First-principles data

According to SevenNet-0 (machine-learned potential), CoPd (space group P3m1) (+2% biaxial strain in the (11-20) plane) has an energy relative to the unstrained cell of 8.128 meV/atom and a mean in-plane stress, positive in tension of 4.787 GPa.
At the MACE-MPA-0 (machine-learned potential) level, Sr2RuTiO6 (space group P4/mmm) (+1.6% biaxial strain in the (001) plane, other dimensions held) shows an energy relative to the unstrained cell of 7.150 meV/atom and a mean in-plane stress, positive in tension of 5.511 GPa.
According to GFN1-xTB (tight binding), wurtzite GaN (space group P63mc) (+0.5% uniaxial strain along [11-20]) has an energy relative to the unstrained cell of 0.151 meV/atom and a uniaxial stress, positive in tension of 0.750 GPa.
At the PBE level, B1 lithium hydride (+1% uniaxial strain along [111]) shows an energy relative to the unstrained cell of 0.181 meV/atom and a uniaxial stress, positive in tension of 1.007 GPa.
According to EAM (force field), μ-Ta6Co7 (+6.75% shear strain between [11-20] and [1-100]) has an energy relative to the unstrained cell of 11.76 meV/atom and a shear stress of 4.013 GPa.
At the PET-OMat-S (machine-learned potential) level, LaAlSi (space group I41md) (+1% biaxial strain in the (001) plane) shows an energy relative to the unstrained cell of 1.860 meV/atom and a mean in-plane stress, positive in tension of 1.284 GPa.
At the LDA level, half-Heusler yttrium platinum bismuth (-0.8% uniaxial strain along [001]) shows an energy relative to the unstrained cell of 0.580 meV/atom and a uniaxial stress, positive in tension of -0.997 GPa.
According to rigid-ion Morse (force field), MgZnSiO4 (space group Imma) (+1.6% biaxial strain in the (001) plane, other dimensions held) has an energy relative to the unstrained cell of 5.431 meV/atom and a mean in-plane stress, positive in tension of 5.259 GPa.